DFT results

| Crystal | System | Theory | Remark | Result |
|---|---|---|---|---|
| polar o-phase (Pca21) Hf0.5Zr0.5O2 (001) film with 6 layers of metal ions and vacuum on both sides | polar axis c, Hf and Zr in alternating planes, 1×2 cell, with 2 OH⁻ on the positive face and 2 H⁺ on the negative face, doped with 1 Mg for Hf and 1 O vacancy per 53 Å² cell, dopants in the middle layers | LDA on r²SCAN+rVV10 geometries | not checked against measurements; the doped film is only metastable; includes a rearrangement of a face | E_sol(Mg), rock-salt MgO consumed, monoclinic HfO2 released 1.075 eV per Mg |
| freestanding HfO2 membrane with (001) faces and 6 cation layers, derived from the monoclinic P21/c polymorph | (2×1) surface supercell, unpassivated, 1 Mg_Hf + 1 V_O per 53 Å², dopants in the central layers | r²SCAN+rVV10 | not checked against measurements | E_sol(Mg), rock-salt MgO consumed, monoclinic HfO2 released 2.175 eV per Mg; abs. change in face-to-face E_vac offset (doped vs. undoped) 0.62 eV |